Simulation summary

- CaCoAuAl9 in P-6m2: LDA DOS within ~0.4 eV of E_F 0.348 states/eV per atom
- InS, two-dimensional structure: HSE06@PBE E_vac − E_CBM 4.45 eV
- Ni3Fe, slab model of the (111) surface, thickness of about 10 Å, with substitution of the outermost Ni by Pt: LDA (VWN) magnetic moment per atom 1.10 μB per atom
- AlSe in C2/m, sheet, 3 layers: r2SCAN+D3(BJ) energy of cleavage 0.24 J m-2
- L12-ordered Fe3Pt, Pb substitutional on Pt, x_Pb = 25%: optB86b-vdW DOS within ~0.4 eV of E_F 1.163 states/eV per atom, spin polarization P close to the Fermi level -32.98 %, total magnetic moment per cell 30.46 Bohr magnetons, highest spin magnetic moment among all atomic sites 2.463 Bohr magnetons
- AlB2(11-20) surface in P6/mmm, d_slab = 10.5 Å: LDA work function φ 4.94 eV
- InGaAsBi in R3m, (11-20) surface, 13.2 Å film: r2SCAN+D4 IP 4.55 eV
- RhCo2 in Immm: PBE magnetic moment per atom 1.43 μB per atom
- Ga4AsPSb2 in Pm: r2SCAN+D4 theoretical widest DOS gap near the Fermi level E_F 0.388 eV, theoretical HOMO-LUMO energy gap ΔE_HL 0.388 eV
- HfZrN2Cl2 in R3m, two-dimensional structure, number of layers: 2: PBE (remark: doubtful) E_vac − E_CBM 4.77 eV
- TiSnO4(100) surface in Cmmm, d_slab = 10.0 Å: rev-vdW-DF2 (remark: doubtful: it includes the strain energy of another functional's geometry) specific surface energy 1.33 J m-2
- PtBiSb in R3: rev-vdW-DF2 DOS within ~0.4 eV of E_F 0.252 states/eV per atom